First-principles data

r2SCAN predicts that Mn replacing Ta (MnTa) in trirutile NiTa₂O₆ (1/8 substitution) (remark: doubtful: the moment doesn't fit the electron count, so bands are partly filled on this k-mesh) has a theoretical widest gap near the Fermi level of 1.457 eV and a theoretical gap between filled and empty levels of 0.000 eV.
HSE06 predicts that Pb replacing La (PbLa) (site 2 of 2) in α-La₂W₂O₉ (1/4 substitution) has a theoretical widest gap near the Fermi level of 2.892 eV and a theoretical gap between filled and empty levels of 0.000 eV.
HSE06 gives monoclinic K₂SnZrSe₄ in P2/m a theoretical widest gap near the Fermi level of 0.382 eV and a theoretical gap between filled and empty levels of 0.382 eV.
In experiments on undoped GeTe (R3m), the optical gap is 0.5 eV. HSE06 gives Ag replacing Ge (AgGe) in alpha-GeTe in R3m (1/16 substitution) a theoretical widest gap near the Fermi level of 0.759 eV and a theoretical gap between filled and empty levels of 0.000 eV.